First-principles data

DFT-HSE06 run on N on O's site near the interface of amorphous HfO2 on amorphous InGa3Zn2O8, 5.5 Å into the amorphous HfO2 from interface 1, at a site bonded to 4 Hf (remark: one site in one model; one charge is only metastable; includes a wider rearrangement of the stack; this method missed its lab check; includes rebonding) finished: vertical level above valence band of amorphous InGa3Zn2O8 (charge +1 to +2) = 1.44 eV, relaxation energy after the vertical transition (charge +1 to +2) = 1.58 eV, mass-weighted displacement ΔQ between the charge states (+2/+1) = 9.0 amu^½ Å
DFT-HSE06 run on near-interfacial Ag_i defect in an a-Al2O3/a-InGa3Zn2O8 stack, in a-InGa3Zn2O8, 1.5 Å from interface 2, nearest neighbours 4 O (q = +3) and 3 O + 1 Zn (q = +1) (remark: one site in one model; the glass itself may hold the carrier; includes a wider rearrangement of the stack; the defect moves or rebonds away from this site; not converged with the cell's size; includes rebonding) finished: vertical level above valence band of amorphous InGa3Zn2O8 (charge +3 to +2) = 2.22 eV, relaxation energy after the vertical transition (charge +3 to +2) = 1.42 eV, mass-weighted displacement ΔQ between the charge states (+3/+2) = 8.0 amu^½ Å